First-principles data

We ran r²SCAN on the Sr-Rh-Ag compound Sr$_4$RhAg in C2/c and found that its V/N is 35 Å3/atom. We ran r²SCAN on the Mg-Ni-Cu compound Mg$_5$Ni$_4$Cu in P4/mmm and found that its magnetization M is 0.0 Bohr magnetons per atom.